DFT results

- reaction Mo((CH3)3CN)2(N(CH3)2)2* → Mo((CH3)3CN)2(CH3NCH2)(N(CH3)2)* + H* on Si-terminated tetragonal MoSi2(112): optB88-vdW//rev-vdW-DF2 (remark: this method puts whole depositions too far uphill) reaction energy (each species adsorbed separately) 0.07 eV
- rocksalt-structured GaN with substitutional B at a cation fraction of 2.08%, fully relaxed Ga47BN48 supercell, one special quasi-random structure: r2SCAN+rVV10 volume per cation site 18.70 Å³
- gaseous Si(NMe2)3(OH), name: tris(dimethylamino)(hydroxy)silane: binary-encounter-Bethe (BEB) theory on Hartree-Fock orbitals with an ωB97M-V threshold (remark: not checked against measurements) electron-impact ionization rate coefficient (Maxwellian electrons, kT = 2 eV) 7.2e-16 m³/s, electron-impact ionization rate coefficient (Maxwellian electrons, kT = 3 eV) 5.1e-15 m³/s, electron-impact ionization rate coefficient (Maxwellian electrons, kT = 5 eV) 3.2e-14 m³/s, electron-impact ionization rate coefficient (Maxwellian electrons, kT = 10 eV) 1.7e-13 m³/s
- fluorinated monoclinic HfO2(-111), with 18.3 F per nm², ligand transfer F* + BCl3 → Cl* + BFCl2, which hands Cl to a top Hf atom (originally bonded to 5 F and 3 O; already with 2 Cl in place of as many F; already 2.8 Å from its original site), 1.31 nm² cell: HSE06-D3(BJ)//r2SCAN+rVV10 (remark: r2SCAN+rVV10 missed its lab check on barriers; a higher saddle may lie on the way; other bonds change too; the starting surface has a lower form; the surface is metastable, as it has a lower form) activation barrier (from the adsorbed state) 0.20 eV, overall barrier (largest rise from any state to a later one, desorption included) 1.03 eV
- bare W(110), reaction Hf(OiPr)4 → C12H27HfO4* + H* (by C-H scission; Hf(OiPr)4 = tetraisopropoxohafnium) at a full inhibitor layer of (dimethylamino)trimethylsilane (bound by SiMe3(NMe2) → SiC5H14N* + ½ H2; 2.0 per nm²), 1.48 nm² cell, gas at 10 Pa: transition-state theory on optB88-vdW//r2SCAN+rVV10 (remark: not checked against measurements; an unconfirmed saddle; the inhibitors move aside, over an unknown barrier; with estimated vibrations) Arrhenius activation energy of the reaction from the adsorbed state (250 °C) 1.20 eV, log10 of the rate constant of the reaction from the adsorbed state in s⁻¹ (250 °C) -2.0, log10 of the reverse rate constant in s⁻¹ (250 °C) 6.7, log10 of the reaction probability per collision (250 °C) -12.4
- pristine TiN (100) facet, surface Ti atom (bonded to 5 N, and to O of the adsorbate; 0.1 Å below the adsorbate-free surface's top heavy atom) beside intact adsorbed EtOH, adsorption density 0.86 nm⁻²: PBEsol ΔSCF on r2SCAN+rVV10 geometries (remark: its lab check passed, but had no case like this; its calibration, in a metal, may not carry over) core-level Ti 2p3/2 binding energy (from the Fermi level, calibrated to one measured line) 454.89 eV
- amorphous indium-gallium oxide (3:1 In:Ga), Ga atom (neighbours O at 1.80, 1.81 and 1.90 Å; nearest metal Ga at 3.03 Å; 1.95 Å from the defect) with the most spin in its sphere at an O vacancy (charge +1; the missing O was bonded to 2 In and 1 Ga; nearest metals Ga at 2.0 Å, In at 2.3 Å, In at 2.4 Å, Ga at 2.9 Å and In at 3.5 Å): LAK on r2SCAN geometries (remark: not checked against measurements; a learned potential made the glass; it may ionize in a larger cell; the isotropic part lacks core polarization; this form is never the stable one in HSE06) isotropic ⁶⁹Ga hyperfine coupling 1250 MHz, principal ⁶⁹Ga hyperfine value (smallest in size) 1203 MHz, principal ⁶⁹Ga hyperfine value (middle in size) 1206 MHz, principal ⁶⁹Ga hyperfine value (largest in size) 1341 MHz
- Al adatom on a freestanding 1T-phase HfSe2 monolayer: HSE (remark: such sites, shapes and spins missed their lab check) height of the Al atom above the sheet's outer atomic plane (charge +1) 1.76 Å, Bader charge of the Al atom (charge +1) 0.89 e
- Si3Ge (P-4m2) with As on 4.17% of the Si sites (1.5×10²¹ cm⁻³), ordered alloy, periodic array of neutral dopants, site beside 2 Si and 2 Ge, at the undoped r2SCAN lattice, site symmetry mm2, no spin-orbit coupling: LAK on r2SCAN geometries (remark: not checked against measurements; another form is close in energy, and other methods may prefer it) shift of the valence band edge on doping (aligned at the host's cores) -0.099 eV, spectral weight kept by the valence band edge 98 %, share of the valence band edge on As 3.0 %, shift of the conduction band edge on doping (aligned at the host's cores) -0.075 eV, spectral weight kept by the conduction band edge 99 %, share of the conduction band edge on As 3.4 %
- Br-covered Al(111) at a coverage of 14.5 Br atoms/nm², starting from the clean surface, removal of one surface atom as AlBr(g), 0.83 nm² surface cell: rev-vdW-DF2//r2SCAN+rVV10 (remark: not checked against measurements; a rebuilt layer, which a real surface needn't reach; an upper bound) removal energy (at the easiest site found, with any ligands taken from the surface) 1.43 eV
- tetragonal Nb4N3 in I4/mmm, Cu(N) center, lowest of the nonequivalent sites, elemental-reference or zero-vacancy-energy bounds for the rich limits, equilibrium with other compounds disregarded: optB86b-vdW on r2SCAN geometries (remark: not checked against measurements) solution energy (Nb-rich, Cu from bulk Cu) 3.12 eV, solution energy (N-rich, Cu from bulk Cu) 5.81 eV
- outward diffusive transport of B at the mixed Ni–Si termination of NiSi(111), axes b < a < c, 1.3 B atoms/nm², from its most stable site up to 2.15 Å deep to that on the surface: RPBE on rescaled rev-vdW-DF2 geometries (remark: not checked against measurements) overall barrier (without zero-point energy) 0.01 eV
- wurtzite Zn0.67Mg0.33O doped with Sc (4.17% of cation sites), charge-compensated by cation vacancies (2.08% of cation sites), zero external stress, random alloy modelled by one Zn29Mg16Sc2O48 SQS, no domain walls: r²SCAN (remark: the same calculation in r2SCAN+rVV10 missed its lab check; functionals disagree widely) piezoelectric constant d33 24.7 pm/V, piezoelectric constant d33,f of a clamped film (along c) 12.57 pm/V
- amorphous In-Ga-Zn oxide (In:Ga:Zn = 3:1:2), Zn atom (bonded to 4 O; 3.32 Å from the defect) at interstitial H (charge +1; as a hydroxyl; nearest metals Zn at 2.5 Å, In at 2.7 Å, Ga at 2.8 Å, Ga at 3.0 Å and In at 3.1 Å): r²SCAN (remark: such values missed their lab check; a learned potential made the glass; the structure isn't a minimum in HSE06) quadrupole coupling C_Q of ⁶⁷Zn 33.6 MHz, field-gradient asymmetry η 0.36
- gaseous W(tBu)F5, name: (tert-butyl)pentafluorotungsten: ωB97M-V//ωB97X-D3(BJ) C 2p share of the orbital emptied by vertical ionization 45 %, W 5d share of the orbital emptied by vertical ionization 21 %, H 1s share of the orbital emptied by vertical ionization 15 %, F 2p share of the orbital emptied by vertical ionization 12 %, root-mean-square radius of the orbital emptied by vertical ionization 1.9 Å
- clean silicon (001) surface with a 2×1 reconstruction, reaction Si3H8(g) → SiH(SiH3)2* + H* (dissociative adsorption) at neighbouring atoms of two dimers in one row (bare Ge and bare Ge), 2.36 nm² surface cell: RPBE//r2SCAN+rVV10 (remark: r2SCAN+rVV10 missed its lab check on barriers; a state with two lone dangling bonds may have a lower, spin-polarized form) activation barrier (from the adsorbed state) 0.56 eV, transition-state energy (relative to the separated reactants) 0.79 eV, reverse barrier 1.38 eV, overall barrier (largest rise from any state to a later one) 0.79 eV
- cubic copper in Fm-3m, isolated [110] wire in vacuum, 1.57 nm in diameter,, 43-atom repeat unit, axial transport at 300 K, atomic-sphere projection: r²SCAN share of the ballistic conductance (on the undercoordinated atoms) 47.0 %
- the gas-phase silylation WOCl4 + SiH4 → WO(SiH3)Cl3 + HCl: ωB97X-D3(BJ) W-Cl distance (reacting bond in the first reactant) 2.28 Å, W-Cl Mayer bond order (reacting bond in the first reactant) 1.10, Hirshfeld charge on the W in the first reactant 0.69 e, H-Si distance (reacting bond in the second reactant) 1.48 Å, H-Si Mayer bond order (reacting bond in the second reactant) 0.96
- native oxide of tungsten, modeled as amorphous WO3 with 4.1 OH per nm², reaction [C2H3O2]* + Ru(EtCp)2 → EtCp* + [C2H3O2]Ru(EtCp) (Ru(EtCp)2 = bis(ethylcyclopentadienyl)ruthenium) at a full inhibitor layer of acetic acid (bound by AcOH + OH* → C2H3O2* + H2O; 3.4 per nm²), less one molecule per cell,, 1.46 nm² periodic slab, gas held at 10 Pa: transition-state theory on r2SCAN+rVV10 (remark: not checked against measurements; a higher saddle may lie on the way; an inhibitor lifts off the surface, over an unknown barrier; from a constrained structure, not a true saddle; its electronic state is in doubt; may be too low, as electrons probably enter the slab's coarsely sampled conduction band; one patch of a glass that a learned potential made; with estimated vibrations) log10 of the net rate per site in s⁻¹, ignoring competing reactions (150 °C) -31.6, log10 of the net rate per site in s⁻¹, ignoring competing reactions (250 °C) -25.0, log10 of the net rate per site in s⁻¹, ignoring competing reactions (350 °C) -20.4
- the asymmetric 33.6° grain boundary (-2 -13 5)/(-3 -3 2) (Σ33) in fcc Rh: GGA-PBEsol (remark: not checked against measurements) grain boundary energy 1.82 J/m²
- prereaction complex for gas-phase formation of Sc(CH3O)Cl2 and HCl from ScCl3 and CH3OH by protonolysis, multiplicity: singlet: ωB97M-V//ωB97X-D3(BJ) (remark: not checked against measurements) enthalpy at 298 K relative to the separated reactants -137.5 kJ/mol
- InGaZnO4 with an amorphous structure, 96 O atoms, non-defective cell, melt-quench realization 1: r2SCAN with semicore states (remark: such values missed their lab check; a learned potential made the glass) mean size of the quadrupole coupling C_Q of ¹⁷O (over all) 3.86 MHz, mean size of the quadrupole coupling C_Q of ¹⁷O (over the 54 bonded to 3 metals) 4.83 MHz, mean size of the quadrupole coupling C_Q of ¹⁷O (over the 42 bonded to 4 metals) 2.60 MHz
- alpha-niobium dioxide in I41/a, Br(O) center, 16f site, 3-fold Nb coordination, ⟨d⟩ = 2.04 Å: HSE (remark: a lower state may be missing; this method missed its lab check on levels) emission width at 300 K (hole capture at charge 0) 0.44 eV
- orthorhombic Y11Ni4In9 in Cmmm, relaxed using the r2SCAN functional, c the shortest axis and b the longest: r²SCAN product ρλ of resistivity and mean free path (constant mean free path, along a) 44.4 ×10⁻¹⁶ Ω m², product ρλ of resistivity and mean free path (constant mean free path, along b) 61.0 ×10⁻¹⁶ Ω m², product ρλ of resistivity and mean free path (constant mean free path, along c) 14.6 ×10⁻¹⁶ Ω m², product ρλ of resistivity and mean free path (constant mean free path, from the conductivity's mean over directions) 28.0 ×10⁻¹⁶ Ω m²
- the gas-phase dissociation TaOI2⁻ → TaI2 + O⁻: ωB97M-V//ωB97X-D3(BJ) (remark: not checked against measurements; a ground state's spin is unsure) dissociation energy at 0 K 8.69 eV
- gaseous Se(SiH3)2: PBE0-D3(BJ) dipole moment 0.76 D, HOMO energy -7.10 eV, computed HOMO-LUMO gap 6.48 eV, zero-point energy 133.6 kJ/mol, standard entropy at 298 K 339 J/(mol K), harmonic wavenumber of the strongest infrared band 882 cm-1
- In2O3 with an amorphous structure, O atom (bonded to 4 In at 2.12 to 2.32 Å), non-defective cell, melt-quench realization 2: HSE06 on r2SCAN geometries (remark: such values missed their lab check; a learned potential made the glass) quadrupole coupling C_Q of ¹⁷O -1.61 MHz
- gas-phase dissociation Mo(cod)(CO)4 → Mo(CO)4 + cod, cod: 1,5-cyclooctadiene: ωB97M-V//ωB97X-D3(BJ) (remark: not checked against measurements) bond dissociation energy at 0 K 2.35 eV
- an O vacancy with added H near the interface of amorphous Al2O3 on amorphous InGa3Zn2O8, 2.6 Å into the amorphous InGa3Zn2O8 from interface 1: HSE (remark: one site in one model; the passivant doesn't stay bonded at the defect) net spin moment (charge state +2) 1 μB, length of the H atom's shortest bond, to O (charge state +2) 0.966 Å, intrinsic atomic orbital (IAO) charge of the H atom (charge state +2) 0.39 e, largest Hirshfeld spin of one atom, on Ga (charge state +2) 0.36 μB
- nitrogen incorporated in place of oxygen in an amorphous oxide of In, Ga and Zn in the atomic ratio 4:1:1, at the oxygen site whose three bonds to indium measured 2.08, 2.12 and 2.13 Å before defect formation: DD-PBE0 (remark: a learned potential made the glass; not checked against measurements, and a related check on crystals missed; one site in one model) transition level below conduction band (+1/-1) 0.41 eV, transition level above valence band (+1/-1) 2.46 eV
- gas-phase dissociative ionization e⁻ + C6H5I → Ph + I⁺ + 2 e⁻, parent molecule: iodobenzene: B2GP-PLYP-D3(BJ)//ωB97X-D3(BJ) (remark: this method's mean absolute error is over its lab check's limit) thermochemical threshold energy at 0 K 13.17 eV
- Hf(NMe2)4 adsorbed on θ-TaN(0001), with a full layer of NH in the places of the next N, undissociated, 1.12 molecules/nm²: r2SCAN+rVV10 (remark: not checked against measurements; an idealized termination) adsorption energy (negative if bound) -0.97 eV